Simulation summary

Q: What does DFT-r2SCAN give for monoclinic Hf2GeO2 (space group P2_1/m)?
A: The cell volume per atom is 15.1 Å3/atom.

Task: estimate the r²SCAN+U result for monoclinic Cs2BiCu3F11 (cesium bismuth copper fluoride) (space group Cm).
Answer: cell volume per atom 17.2 Å3/atom

Task: estimate the DFT-r2SCAN result for tetragonal MgNi2Pd9Te2 (magnesium nickel palladium telluride) (space group P4/mmm).
Answer: cell volume per atom 16.5 Å3/atom

Task: estimate the DFT-r2SCAN result for rhombohedral VMo2MnB8 (vanadium molybdenum manganese boride) (space group R3m).
Answer: cell volume per atom 8.4 Å3/atom

Task: estimate the DFT-r2SCAN result for orthorhombic Mn2CoGe2 (manganese cobalt germanide) (space group Pnma).
Answer: cell volume per atom 14.3 Å3/atom

Q: What does r²SCAN+U give for triclinic Mn3CaNa2Si6O18 (space group P1)?
A: The cell volume per atom is 11.5 Å3/atom.

Q: What does r²SCAN+rVV10 give for monoclinic BiIn2Se5 (bismuth indium selenide) (space group C2/m) (spin-unpolarized)?
A: The cell volume per atom is 26.3 Å3/atom.

Task: estimate the r²SCAN+rVV10 result for monoclinic Hf2O12C4 (space group P2_1/c).
Answer: cell volume per atom 12.7 Å3/atom

Task: estimate the DFT-PBEsol result for YFe2Al2C (space group P4/mmm).
Answer: cell volume per atom 13.4 Å3/atom

Task: estimate the r²SCAN+U result for orthorhombic CdMnO3 (cadmium manganese oxide) (space group Pnma).
Answer: cell volume per atom 10.3 Å3/atom

Q: What does r²SCAN+rVV10 give for monoclinic Ag2S3O6 (space group C2/c)?
A: The cell volume per atom is 14.5 Å3/atom.

Q: What does DFT-r2SCAN give for monoclinic K2Ba2GaGe2 (potassium barium gallium germanide) (space group C2/m)?
A: The cell volume per atom is 37.8 Å3/atom.